Ca2La2O5 (Cmce) by HSE => formation energy -3.14 eV/atom
Sr5Sn3 (I4/mcm) by r²SCAN => formation energy -0.76 eV/atom
Mn16Rh15GaSi16 (Cm) by r²SCAN => formation energy -0.67 eV/atom
YAlO3 (Pnma) by r²SCAN0 => formation energy -3.71 eV/atom; vs measured: formation enthalpy = -1813.4 kJ/mol (perovskite, 298 K)